Simulation summary

According to HSE06, a (130)-oriented surface of BaPbSi₂O₆ (No. 63) (top layer 2 O (out of Si₂O₂), then O, 2 Si (out of Si₂O₂) and Pb, from the bulk band edges) has a CBM depth below vacuum of 1.79 eV. According to r2SCAN+U, a (011)-oriented surface of beta-FeSO₄ (top layer half a plane of FeO₂, then O, from the bulk band edges) has a CBM depth below vacuum of 3.63 eV. At the r²SCAN level, the (10-1) surface of wollastonite (CaSiO3) (P-1) (ending in O (out of Ca2O) over 2 Ca (out of Ca2O) and O, from the bulk band edges) shows a CBM depth below vacuum of 0.44 eV. At the r²SCAN level, a (110)-oriented surface of Ba₂In₂O₅ (No. 46) (top layer half a plane of In, then BaO, from the bulk band edges) shows a CBM depth below vacuum of 2.50 eV. According to r²SCAN, a (111̄)-oriented surface of monoclinic PrSc₃(BO₃)₄ (top layer 3 O, then ScO, from the bulk band edges) (remark: 4f levels left out) has a CBM depth below vacuum of 2.02 eV. At the HSE06 level, a (111̄)-oriented surface of YAg(CO₃)₂ (No. 15) (top layer YCO₂, then O, from the bulk band edges) shows a CBM depth below vacuum of 2.23 eV. According to r²SCAN, the (10-1) surface of H-LaBO3 (P21/m) (ending in 2 O over B, from the bulk band edges) has a CBM depth below vacuum of 1.41 eV. At the HSE06 level, a (010)-oriented surface of BaZrO₃ (No. 74) (top layer ZrO₂, then BaO, from the bulk band edges) shows a CBM depth below vacuum of 1.60 eV. Experimentally, CdTe (zinc blende, F-43m) has an electron affinity of 4.28 eV (300 K). At the r2SCAN+rVV10 level, a (110)-oriented surface of cubic CdTe (top layer CdTe, then CdTe, from the bulk band edges) shows a CBM depth below vacuum of 4.32 eV. At the HSE06 level, the (0001) surface of α-B (R-3m) (ending in B over B and B, from the bulk band edges) shows a CBM depth below vacuum of 3.95 eV. At the r2SCAN+U level, a (100)-oriented surface of mullite-type YMn₂O₅ (top layer O, then O and Y, from the bulk band edges) shows a CBM depth below vacuum of 4.00 eV. According to HSE06, the (010) surface of Ca2MnTaO6 (P21/m) (ending in Ca2O2 over 2 O, from the bulk band edges) has a CBM depth below vacuum of 1.77 eV.